Q: What does r2SCAN+rVV10 give for the band of the rock of CH3 bonded to Si (the highest in wavenumber of 3 such; 3 modes per cell) at the reacting site before the step O-SiMe3* + Sn(NMe2)4 → O-Sn(NMe2)3* + SiMe3(NMe2) (earlier: SiMe3(NMe2) binds at O-H and loses NMe2 as HNMe2) on α-cristobalite SiO2(101) with 4.9 single silanols per nm² (1.6 nm² cell) (remark: such values missed their lab check in r2SCAN+rVV10)?
A: The harmonic freq. (intensity-weighted avg.) is 857 cm-1 and the harmonic wavenumber ν̃ of the deuterated analogue (D instead of H) is 752 cm-1.